Simulation summary

Q: What does DFT (r2SCAN) give for As6Be2Ca3O20Si2Ti (P-3c1)?
A: The E_f is -2.44 eV atom⁻¹.

Q: What does DFT (r2SCAN) give for Ni2ZnGa (P4/mmm)?
A: The mean atoms-in-molecules (AIM) charge on Ni is -0.28 e, the mean atoms-in-molecules (AIM) charge on Zn is 0.26 e and the mean atoms-in-molecules (AIM) charge on Ga is 0.30 e.

Task: estimate the DFT (r2SCAN) result for K3LiO6Th2 (C2/m).
Answer: E_f -2.80 eV atom⁻¹

Q: What does DFT (r2SCAN) give for CaCu2S4Si (I-42m)?
A: The elastic tensor component C11 is 113 GPa, the elastic tensor component C12 is 71.8 GPa, the elastic tensor component C13 is 61.8 GPa, the elastic tensor component C33 is 58.6 GPa, the elastic tensor component C44 is 29.6 GPa and the elastic tensor component C66 is 11.1 GPa.

Q: What does DFT (r2SCAN) give for As2PtSe3Y6 (C2/m)?
A: The elastic tensor component C11 is 152 GPa, the elastic tensor component C12 is 31.6 GPa, the elastic tensor component C13 is 35.0 GPa, the elastic tensor component C22 is 140 GPa, the elastic tensor component C23 is 66.3 GPa and the elastic tensor component C33 is 131 GPa.

Q: What does DFT (r2SCAN) give for Cu9LaZn2 (I41/amd)?
A: The Vzz(La) is 0.84 ×10²¹ V/m², the electric field gradient asymmetry η at the lanthanum nucleus is 0.00, the magnitude of CQ(La) is 4.19 MHz, the highest La NQR frequency is 0.897 MHz, the Vzz(Zn) is -2.39 ×10²¹ V/m² and the electric field gradient asymmetry η at the zinc nucleus is 0.53.

Task: estimate the r2SCAN+rVV10 result for CoLaSi (P4/nmm).
Answer: free-carrier plasma frequency 2.35 eV, Fermi-surface rms average of vF 3.83 ×10⁵ m/s, λ × ρ0 37.0 ×10⁻¹⁶ Ω m², minimum unscreened plasma frequency 1.91 eV, plasma frequency along the direction where it is highest 2.54 eV and ρλ product along the best axis 31.6 ×10⁻¹⁶ Ω m²

Task: estimate the hybrid DFT (HSE06) result for AtHLi (C2/m).
Answer: calculated E_gap 4.95 eV

Q: What does r2SCAN+rVV10 give for C12H8Cl2CuN4 (P21/c)?
A: The magnetic moment is 0.00 μ_B/atom.

Task: estimate the DFT (r2SCAN) result for AgPd3Sr2 (R-3m).
Answer: Sr 4d partial density of states at the Fermi level per eV per Sr atom 0.38, Pd 4d partial density of states at the Fermi level per eV per Pd atom 0.18 and Ag 4d partial density of states at the Fermi level per eV per Ag atom 0.047

Task: estimate the DFT (r2SCAN) result for Cr2Li3PaSe6 (C2/m).
Answer: g(EF) 0.27 per eV per atom

Q: What does r2SCAN shifted to the HSE06 gap give for Cr2Na3S6Y (C2/m)?
A: The n(589 nm, E ⊥ ab) is 2.42, the refractive index nb at 589 nm is 2.71 and the real part of the refractive index for E ∥ a at 589 nm is 2.71.

Q: What does r2SCAN+U give for FeO4Sb2 (P42/m)?
A: The electron effective mass in the ab plane is 3.8 m0 and the effective electron mass in the c direction is 0.98 m0.

Task: estimate the DFT (r2SCAN) result for C3V5Zn2 (R-3m).
Answer: R at λ = 450 nm 50 %, R at λ = 550 nm 53 %, R at λ = 633 nm 55 % and R at λ = 650 nm 55 %

Task: estimate the DFT (r2SCAN) result for AlAu5Bi (P4/mmm).
Answer: ε1 at 633 nm -19 and imaginary permittivity ε″ at 633 nm 14

Task: estimate the DFT (r2SCAN) result for NdAlGe2O7 (P21/c).
Answer: mh* along a 1.4 m0, mh* along b 3.8 m0 and out-of-plane hole effective mass (⊥ ab) 37 m0